optB88-vdW predicts that Hg2TeSe (space group P-4m2, No. 115) has an energy relative to the composition-weighted average of HgTe and HgSe in their F-43m forms of 8.845 meV per atom. HSE06 gives Hg4TeSe3 (space group P-43m, No. 215) an energy relative to the composition-weighted average of HgTe and HgSe in their F-43m forms of 9.127 meV per atom.